We ran DFT (LDA) on perovskite BaZrO3 with 1 Ga substituting for Zr and 1 H interstitial per 8 formula units (lowest-energy configuration found, zero stress, space group P1, pseudocubic axes with a ≤ b ≤ c) (remark: not checked against measurements; includes local shifts around the defects) and found that its mean polar displacement of Zr along a is 0.006 Å, its mean polar displacement of Zr along b is 0.001 Å, its mean polar displacement of Zr along c is 0.025 Å and its ionic polarization from formal charges is 0.4 μC/cm².